| crystal | space group | theory | formation energy per atom [eV/atom] |
|---|---|---|---|
| Ba4Te3 | R-3m, #166 | r2SCAN+rVV10 | -1.8 |